Calculations on fluorite-type PtAl2 (Fm-3m) (-3.6% uniaxial strain parallel to [001]) with PET-OMAD-S (machine-learned potential) (remark: without LO-TO splitting) yield a top optical phonon of 330 cm-1.

Calculations on MgZn3Se4 (P3m1) with r²SCAN yield a mean electron mass of 0.14 m_e.

Calculations on Zn6MgS6Se (R3m) with GGA-PBEsol yield an elastic constant C33 of 132.6 GPa, an elastic constant C44 of 22.67 GPa, a Poisson's ratio (Hill average) of 0.324, a longitudinal speed of sound in a polycrystal of 5.241 km/s, a transverse speed of sound in a polycrystal of 2.675 km/s and an elastic Debye temperature of 328.1 K.

With GGA-PBEsol, we obtain for KRhSSe (R3m) a bulk modulus of 64 GPa.

Calculations on LaY2Cu3O6 (C2/m) with r²SCAN yield a mean distance from La to its 6 nearest neighbours of 2.433 Å and a mean distance from Y to its 6 nearest neighbours of 2.292 Å.

With PET-OMAD-S (machine-learned potential), we obtain for Ta2WMo (P4/mmm) an energy of formation of -0.12 eV/atom.

Calculations on NbP (Pnma) with GGA-PBEsol yield a volume of 15.9 Å³/atom.

With HSE, we obtain for NaLi2Nb3O6 (Cm) an energy of formation of -2.44 eV/atom.

Calculations on Hf3CN2 (I4/mmm) with r²SCAN yield an elastic constant C33 of 564.3 GPa, an elastic constant C44 of 180.3 GPa, a Poisson's ratio (Hill average) of 0.210, a longitudinal speed of sound in a polycrystal of 6.340 km/s, a transverse speed of sound in a polycrystal of 3.841 km/s and an elastic Debye temperature of 555.0 K.

Calculations on Sc4Se3SCl4 (Fmm2) ((001) in-plane biaxial strain of +2%) with rVV10 yield a lowest optical phonon at the zone centre (negative if imaginary) of 78.88 cm⁻¹.

With PET-OMAD-S (machine-learned potential), we obtain for ZrAgGa2 (P4/mmm) a shear modulus (Hill average) of 47.77 GPa, a Young's modulus (Hill average) of 124.6 GPa, an elastic constant C11 of 144.6 GPa, an elastic constant C12 of 91.24 GPa, an elastic constant C13 of 82.40 GPa and an elastic constant C33 of 151.3 GPa.

With GGA-PBEsol, we obtain for YGa4AlAs6 (P3m1) a mean electron mass of 0.08 m_e.

With r²SCAN, we obtain for CaCd2Zn2Te5 (R3m) a volume of 34.0 Å³/atom.

Calculations on TiVInC (P-6m2) with r2SCAN+SOC yield a density of states within about 0.2 eV of the Fermi level of 0.618 states/eV per atom.

Calculations on Ba2HgP2 (I4/mmm) with LAK yield an energy of formation of -0.91 eV/atom.

Calculations on BeZnSe2 (P3m1) (-4.5% uniaxial strain along [0001]) with PET-MAD-S 1.6 (machine-learned potential) yield a volume of 19.5 Å³/atom.

With r2SCAN+SOC, we obtain for AlRhF6 (R-3) a volume of 11.1 Å³/atom.

With SOGGA, we obtain for LaIrZn (P-6m2) a density of states within about 0.2 eV of the Fermi level of 0.466 states/eV per atom, a mean Fermi velocity of 4.252 10⁵ m/s, an elastic constant C11 of 152.2 GPa, an elastic constant C12 of 151.8 GPa, an elastic constant C13 of 70.06 GPa and an elastic constant C33 of 108.1 GPa.

With DFT-LDA, we obtain for Ta2SiC (Imm2) (in the W2SiC lattice) a calculated band gap of 0.00 eV.

Calculations on MgTiRuIr (F-43m) (biaxially strained by +2% in the (111) plane, cell otherwise fixed) with r²SCAN yield a mean distance to the nearest neighbour of 2.658 Å, a shortest distance from Ti to its first shell of neighbours of 2.651 Å and a longest distance from Ti to its first shell of neighbours of 2.714 Å.

Calculations on GaNbO4 (F-43m) (+1.5% uniaxial deformation along [110], cell otherwise fixed) with r²SCAN yield a mean distance to the nearest neighbour of 1.830 Å, a shortest distance from Nb to its first shell of neighbours of 1.837 Å and a longest distance from Nb to its first shell of neighbours of 1.844 Å.

With SevenNet-0 (machine-learned potential), we obtain for CrMnCoSi (F-43m) a bulk modulus of 178 GPa.

With HSE, we obtain for Sc2NiIn (P4/mmm) a density of states within about 0.2 eV of the Fermi level of 0.350 states/eV per atom, a mean Fermi velocity of 6.691 10⁵ m/s, a shear modulus (Hill average) of 43.47 GPa, a Young's modulus (Hill average) of 111.7 GPa, an elastic constant C11 of 145.3 GPa and an elastic constant C12 of 55.51 GPa.

With DFT-LDA, we obtain for Ru3NbN4 (Pm-3m) a calculated band gap of 0.00 eV.